First-principles data

DD-r²SCAN gives the vacancy–F complex (VZn–FO) in zincite (zinc oxide) (net spin moment: 2 μB for charge +1, 1 μB for charge 0) (remark: such values missed their lab check) a vertical emission energy for radiative electron capture at charge state +1 of 1.49 eV, a vertical photoionization energy for electron emission from charge state 0 of 3.22 eV, a vertical emission energy for recombination of a valence band hole with the defect in charge state 0 of 0.13 eV and a vertical optical ionization energy, hole to the valence band, initial charge state +1 of 1.86 eV.
rev-vdW-DF2 predicts that the elementary step SiH₄* → SiH₃* + H* on the Si termination of NbSi₂(101̄2) at 5.2 nm⁻² I precoverage (surface cell area 1.53 nm²) (remark: not checked against measurements; the layer rearranges into a higher form than its reference, and a lower one may exist; an adsorbed state may be short-lived) has a ΔrE for separately adsorbed species of -0.56 eV.
ωB97M-V//ωB97X-D3(BJ) gives the gas-phase dissociative electron attachment e⁻ + CoCp(C4H6) → Co(C4H6) + Cp⁻ (ligand: butadiene) (remark: not checked against measurements; the double hybrid and the other functionals disagree; a ground state's spin is unsure) a 0 K thermochemical threshold energy of 2.07 eV.
r²SCAN gives nickel (No. 225) (pure shear stress on the (111) plane in the [11̄0] direction) a true shear stress τ at γ = 15.8% of 7.20 GPa and a true shear stress τ at γ = 17.5% of 6.72 GPa.
PBE0-D3(BJ)/SMD//B3LYP-D4 predicts that the bond-cleaving attack of HF, accompanied by H₃PO₄, on the Si–N bond of the Si3N4 cluster model Si(NHSiH₃)(NH₂)₂-NHSiH₃ in water (1 M pre-complexed etchant, +3 explicit H2O, associative route) (remark: this method missed its lab check) has a relative Gibbs energy of intermediate 3 (adduct, 25 °C, separated reactants = 0) of -84.3 kJ mol⁻¹, a ΔG(isolated reactants → Si–N cleavage TS4) at 25 °C of -61.4 kJ mol⁻¹ and a Gibbs free energy of the product complex relative to the separated reactants at 25 °C of -107.2 kJ mol⁻¹.
DFT-LDA predicts that antipolar orthorhombic (Pbca) HfO2 with La on 12.5% of the cation sites and compensating vacancies on 3.12% of the O sites (clamped to the polar phase's (111) plane at -2% biaxial strain, in its own lowest orientation, one quasi-random Hf28La4O62 cell) (remark: not checked against measurements) has a calculated bandgap (counting any defect levels) of 3.9 eV.
RPBE//r²SCAN+rVV10 gives the reaction Zr(dmae)* + F* + Hdmae(g) → Zr(dmae)2* + HF(g) (dmae = 2-dimethylaminoethoxide) at the added Zr atom (originally bonded to 6 F) on (100) surface of β-ZrF₄ with one ZrF₄ unit added (1.54 nm² surface cell) (remark: not checked against measurements) a reaction energy of the ligand uptake step of 1.04 eV.
optB88-vdW//rev-vdW-DF2 predicts that the dissociation step *SiI₃N(CH₃)₂ → *N(CH₃)₂ + *SiI₃ on the (0001) facet of Ti₅Si₃ terminated by both Si and Ti (remark: not checked against measurements; the program warned about an electronic state) has a ΔrE for separately adsorbed species of -2.52 eV.
r²SCAN + T-matrix and Boltzmann transport predicts that a Re atom occupying a Si lattice site (ReSi) in 4H-silicon carbide (4H, Si(h) site, charge state +1, 2 unpaired electrons, free-carrier scattering neglected, defect concentration 1×10²⁰ cm⁻³, directionally averaged) (remark: this method missed its lab check on dopants that give free carriers; the defect's scattering is probably a little low; leaves out scattering by the defect's spin or reorientation) has a κL (300 K, boundary MFP 20 nm) of 25.3 W/m·K, a κL (300 K, boundary MFP 100 nm) of 52.6 W/m·K and a κL (300 K, boundary MFP 1000 nm) of 79.7 W/m·K.
HSE gives the F–In complex (Fᵢ–In(Ge)) in α-germanium (most favourable atomic arrangement for each defect charge) (remark: the pair may not be bound) a minimum eigenvalue of the elastic dipole tensor P(q = -2), electron chemical potential at the VBM (positive for a defect that expands the host) of 7.9 eV, a median eigenvalue of Pij for q = -2 and EF = Ev (positive = lattice expansion) of 9.4 eV and an elastic dipole tensor, max. principal value (q = -2, EF at VBM, > 0 for expansion) of 9.4 eV.
r²SCAN on HSE06 geometries gives the Cu–La complex (Cuᵢ–La(Hf)) in m-hafnia (charge -1, spin 1/2, about C1 symmetry, nucleus: Hf with 7 O at 2.03 to 2.29 Å, 4.31 Å from the atom with the most spin) (remark: this charge is never the stable one) a Voronoi spin population of the atom of 0.022 electrons.
r²SCAN+rVV10 on r²SCAN geometries predicts that the recoil ejection of H from the surface of Si(111) with a monolayer of H in on-top sites (one per top-layer Si) (θ = 50° from the outward normal, φ random over open azimuths, highest atom H bound to the surface by 1 H-Si bond, 1.15 nm² cell, T = 0 K) (remark: the same calculation in r2SCAN missed its lab check on differences between elements' cohesive energies) has an unrelaxed removal energy of neutral H (all atoms fixed) of 3.52 eV.
optB88-vdW//rev-vdW-DF2 gives the reaction Ru(C6H6)* → Ru(cyclo[CCHCHCHCHCH])* + H* on Al/Ru-terminated RuAl(110) (remark: the same calculation in rev-vdW-DF2 missed its lab check) an activation energy (Ea) relative to the adsorbed reactant state of 1.02 eV.
r²SCAN-D4/SMD//B3LYP-D4 predicts that aqueous V-O scission with HF₂⁻ as the etching species (VO(OH)₂-OVO(OH)₂ cluster for V₂O₅) (3 additional explicit waters, etchant concentration 1 mol/L, via initial coordination of the entering group to the metal) (remark: this method missed its lab check; the change with temperature is unreliable; the metal has fewer neighbors than in many solids, so may react far more easily than its film; the metal may hold too few waters; ωB97M-V's barriers on metals are below measured ones; forms with a further bridge, which can be much lower, were left out) has a log10 of the reaction rate per bond in 1/s from the Eyring equation at 80 °C with 1 M etchant of 8.0.
r²SCAN-D4//ωB97X-D3(BJ) gives the gas-phase oxidative addition Pt(CH3)2 + HF → PtH(CH3)2F (remark: the same calculation in ωB97M-V missed its lab check on activation energies) an enthalpy of the singlet transition state relative to the separated reactants at 298 K of 19.0 kJ mol⁻¹.
r²SCAN+rVV10 predicts that a single Cr atom adsorbed on Al(100) has a distance to the closest Al atom at the transition state for the easiest surface hop of 2.57 Å, an adatom z coordinate at the saddle point of the easiest hop, with the clean surface's topmost atom at z = 0 of 1.92 Å and an adatom spin moment magnitude (Hirshfeld) at the lowest-barrier hopping saddle point of 4.61 μB.
ωB97M-V/SMD//B3LYP-D4 with no outer waters predicts that [V(C₂O₄)(H₂O)₄]⁺ in aqueous solution (octahedral, triplet, ligand bound by 2 carboxyl O; ligand, in any protonation state: oxalate) has a minimum Wiberg bond order between V and a carboxyl O of the ligand of 0.50, a largest vanadium–carboxyl oxygen Wiberg bond order of 0.51, a WBI_min(V–OH2) of 0.33 and a max Wiberg BO for V–aqua bonds of 0.36.
HSE gives Sc on Al's site next to interstitial H in wurtzite AlN (P63mc) (net spin 0 μB at charge +1 and 1 μB at charge 0, in a metastable form at charge 0) (remark: one charge is never the lowest (negative U); the carrier changes its orbital on the way; such barriers missed their lab check, and real ones can be far lower) a Marcus-theory energy barrier to electron capture, initial charge +1 of 0.01 eV.
PBEsol on r²SCAN+rVV10 geometries gives a shorted capacitor of polar (Pca21) Hf0.5Zr0.5O2 (001) between Mo(110) electrodes (8 cation planes thick, ordered alloy, bcc Mo strained to fit the film, abrupt single-domain model, polarization counted from cubic fluorite, with Ru in place of the metal of the electrode's first plane at its top interface) (remark: not checked against measurements; an electrode reconstructed) a shift in the average of the top and bottom electron barriers on switching the polarization from down to up of 0.45 eV and an energy difference between the two polarisation directions (upward minus downward) of -0.73 J m-2.
r²SCAN gives a Ga atom (neighbours O at 1.86, 1.93 and 1.99 Å; nearest metal Ga at 2.94 Å; 3.07 Å from the defect) with the most spin in its sphere at an O vacancy holding one H (charge 0; as H on metal; the missing O was bonded to 2 Ga and 1 Zn; nearest metals Ga at 1.6 Å, Zn at 2.1 Å, Ga at 2.8 Å, Ga at 3.1 Å and Ga at 3.2 Å) in a-GaZnO (Ga:Zn = 5:1) (remark: a learned potential made the glass; this form is never the stable one in HSE06) a s-orbital spin population in the atom's PAW sphere of 0.193 electrons, a p component of the local spin magnetization in the PAW sphere of 0.095 electrons and a d-orbital spin population in the atom's PAW sphere of 0.006 electrons.
r²SCAN gives zirconium diboride (No. 191) (AlB₂ prototype, [21̄1̄0] tensile loading, all other stresses zero) a smallest Christoffel matrix eigenvalue ρv² over all directions at 7.5% tensile strain of 144.2 GPa and a smallest Christoffel matrix eigenvalue ρv² over all directions at 10% tensile strain of 56.5 GPa.
r²SCAN gives H_O (one H on an O site) in amorphous In-W-Zn oxide with In:W:Zn = 3:1:2 (defect charge -1, H bridging two Zn at 1.59 and 1.98 Å, H to nearest O 2.56 Å) (remark: a learned potential made the glass; this method's wavenumbers just missed their lab check) a highest harmonic vibrational frequency of H of 1665 cm^-1 and a Bader net charge on hydrogen of -0.40 e.
DD-PBE0 on HSE06 geometries predicts that a Tc atom occupying a Mg lattice site (TcMg) in B1 magnesium oxide (charge +3, spin 1, about D4h symmetry, nucleus: Tc with 6 O at 1.93 to 2.01 Å, part of the defect and with the most spin) has a Voronoi spin population of the atom of 1.579 electrons.
rev-vdW-DF2 on r²SCAN+rVV10 geometries predicts that the reaction Zn-O + NH3 → Zn-NH2 + H-O of one molecule with one Zn-O bond in amorphous ZnSnO3 (lowest found in a search over such bonds) (remark: the same calculation in r2SCAN+rVV10 missed its lab check on reaction energies; a learned potential made the glass; the search is unsure in glasses with a metal; the attacked bond doesn't fully break; includes a lasting rearrangement of the glass) has an energy of the product minus that of the free molecule plus the empty glass of 0.24 eV.